{"compound": "LuKTe4", "space_group": "#125", "method": "r2SCAN meta-GGA", "remark": "doubtful: the gap is so narrow that the bands may be inverted", "electron effective mass [electron masses]": 0.49}
{"compound": "C12H12N2S2", "space_group": "#2", "system": "3 GPa", "method": "r2SCAN+D3(BJ)", "electron effective mass [electron masses]": 1.03}
{"compound": "RbPtO6I", "space_group": "P312", "method": "TM", "remark": "doubtful", "electron effective mass [electron masses]": 2.07}
{"compound": "W4Te3Se5", "space_group": "#8", "method": "rev-vdW-DF2", "remark": "doubtful", "electron effective mass [electron masses]": 0.48}
{"compound": "AgLi2AsI6", "space_group": "#148", "method": "HSE06 hybrid DFT", "remark": "doubtful", "electron effective mass [electron masses]": 1.22}
{"compound": "GaCd2AgS4", "space_group": "#31", "method": "PBEsol+D3(BJ)", "electron effective mass [electron masses]": 0.13}
{"compound": "Al2RuTi", "space_group": "#216", "system": "(111) biaxial strain, ε = +0.75%", "method": "GLLB-SC", "remark": "doubtful", "electron effective mass [electron masses]": 0.48}
{"compound": "AlAuS2", "space_group": "#84", "method": "WC", "remark": "doubtful: it relaxed to a cell whose proportions differ from the given one's by over 8%", "electron effective mass [electron masses]": 0.45}